According to GGA-PBEsol, Mg2CuAl (space group P63/mmc) has a heat of formation of -0.08 eV per atom. According to BEEF-vdW, intermetallic Nb3W3PtAl (space group R3) has a heat of formation of -0.14 eV per atom. At the LDA level, Ba2Sr3Ca (space group Amm2) shows a heat of formation of 0.02 eV per atom. At the PET-OMAD-S (machine-learned potential) level, Zr6ScHfSb4P4 (space group Cm) shows a heat of formation of -1.22 eV per atom. At the r²SCAN+SOC level, intermetallic Pd2Cu2Sn (space group C2/m) (remark: doubtful: it includes the strain energy of another functional's geometry) shows a heat of formation of -0.24 eV per atom. According to r²SCAN+SOC, intermetallic MgIrZn2 (space group I4/mmm) (remark: doubtful: it includes the strain energy of another functional's geometry) has a heat of formation of -0.32 eV per atom. According to MACE-MPA-0 (machine-learned potential), yttrium copper antimonide (YCuSb2) (space group P4/nmm) has a heat of formation of -0.62 eV per atom. According to vdW-DF, Sr2ScBiO6 (space group R-3) (remark: doubtful: it includes the strain energy of another functional's geometry) has a heat of formation of -2.54 eV per atom. At the optB88-vdW level, intermetallic Zr4CuGa (space group P4/mcc) (remark: doubtful: it includes the strain energy of another functional's geometry) shows a heat of formation of -0.26 eV per atom. At the TM level, Ca4Ga2Al (space group R-3m) (remark: doubtful: it includes the strain energy of another functional's geometry) shows a heat of formation of -0.25 eV per atom. According to r²SCAN, scandium aluminum nitride (Sc2AlN) (space group P6_3/mmc) has a heat of formation of -1.26 eV per atom. According to r²SCAN, intermetallic TiIr2In (space group P4/mmm) has a heat of formation of -0.64 eV per atom. According to r²SCAN-L, Ga3Al2InSe5S (space group Cm) (remark: doubtful: it includes the strain energy of another functional's geometry) has a heat of formation of -0.73 eV per atom. At the PET-OMat-S (machine-learned potential) level, intermetallic Rh2Ni3 (space group Immm) shows a heat of formation of 0.04 eV per atom. According to PET-OMat-S (machine-learned potential), calcium iron nickel arsenide (CaFeNiAs2) (space group I-4m2) (remark: not the ground state) has a heat of formation of -0.57 eV per atom. According to optB88-vdW, tantalum zinc gallium carbide (Ta4ZnGaC2) (space group P-6m2) (remark: doubtful: it includes the strain energy of another functional's geometry) has a heat of formation of -0.52 eV per atom. At the LDA level, GeSnO4 (space group I4_1md) (remark: doubtful: it includes the strain energy of another functional's geometry) shows a heat of formation of -1.99 eV per atom. At the HSE06+D3(BJ) level, Pt4ZrS5Se5 (space group Cm) (remark: doubtful: it includes the strain energy of another functional's geometry) shows a heat of formation of -0.70 eV per atom. According to r²SCAN+rVV10, Sr2BaCd3Pb2Te8 (space group C2/m) (remark: doubtful: it includes the strain energy of another functional's geometry) has a heat of formation of -0.97 eV per atom. At the HSE06 level, intermetallic ZrPd5In4 (space group P4/mmm) (remark: doubtful: it includes the strain energy of another functional's geometry) shows a heat of formation of -0.73 eV per atom. According to r²SCAN, CdRbKCl2Br2 (space group Cmcm) has a heat of formation of -1.79 eV per atom. According to r²SCAN, In4MnMgSe5S3 (space group P1) (remark: doubtful: it includes the strain energy of another functional's geometry) has a heat of formation of -0.86 eV per atom. At the SevenNet-0 (machine-learned potential) level, OsGe (space group P213) shows a heat of formation of 0.00 eV per atom. At the HSE06 level, intermetallic Ca5Mg (space group P4/mmm) (remark: doubtful: it includes the strain energy of another functional's geometry) shows a heat of formation of -0.02 eV per atom. At the r²SCAN level, Ge3C2 (space group Imm2) shows a heat of formation of 0.46 eV per atom. When SrSiO3 (C2/c) is measured, the formation enthalpy is -1633.9 kJ/mol (298 K). According to SevenNet-0+D3(BJ) (machine-learned potential), pseudowollastonite-type strontium metasilicate has a heat of formation of -3.13 eV per atom. At the r²SCAN+rVV10 level, SnGeTe2 (space group Cmcm) shows a heat of formation of -0.08 eV per atom. According to BEEF-vdW, intermetallic CaMgLa2 (space group P4mm) (remark: doubtful: it includes the strain energy of another functional's geometry) has a heat of formation of -0.02 eV per atom. According to LDA, nickel aluminum silicide (Ni2AlSi3) (space group C222_1) (remark: doubtful: it includes the strain energy of another functional's geometry) has a heat of formation of -0.53 eV per atom. According to LDA, a 2D slab of CoTeBr (space group Pmmn) (thickness 1 layer) (remark: doubtful: it includes the strain energy of another functional's geometry) has a heat of formation of -0.40 eV per atom. At the LDA level, intermetallic Hf3CdHg2Ga6 (space group C2/m) (remark: doubtful: it includes the strain energy of another functional's geometry) shows a heat of formation of -0.32 eV per atom. At the MACE-MPA-0 (machine-learned potential) level, Hg4Zn4TeSSe6 (space group Pm) shows a heat of formation of -0.41 eV per atom.